Calculated properties

Q: What does r²SCAN-D4//ωB97X-D3(BJ) give for the gas-phase ion-pair formation e⁻ + CS → C⁻ + S⁺ + e⁻ (remark: not checked against measurements)?
A: The thermochemical threshold energy at 0 K is 16.11 eV.

Q: What does ωB97M-V//ωB97X-D3(BJ) give for the gas-phase dissociative ionization e⁻ + GeMe3(acac) → GeMe3 + acac⁺ (rearranged) + 2 e⁻ (acac: acetylacetonato) (remark: not checked against measurements)?
A: The thermochemical threshold energy at 0 K is 11.65 eV.